DFT results

When the neutral Co vacancy (V_Co) (12-fold site) in Co₉B₂Si₄ (I4̄2m) (simulation box of 30 atoms) is calculated with HSE06 hybrid DFT, the DOS near E_F (about ±0.4 eV) is 0.162 states/eV per atom, the spin polarization near E_F is 47.91 %, the cell spin magnetic moment is 15 μB and the largest on-site spin moment is 1.432 μB.